First-principles data

KFeZrF7 (space group Cmcm) / PBE+U / largest single-site spin moment (m_max) 3.800 Bohr magnetons
NiZn2Te3 (space group Imm2) / PBE / mean atomic volume 27.4 A^3/atom
VS2, sheet, +2% biaxial strain in its plane / PBE+U / total magnetic moment per atom 0.33 μB/atom
NbW2Mo2 (space group Cm), under biaxial strain of +3.6% in the (001) plane / PBE / DOS within ~0.2 eV of E_F 0.485 states/eV per atom / E(ε) − E(0) 50.44 meV/atom / mean in-plane normal stress in the tension-positive convention 13.58 GPa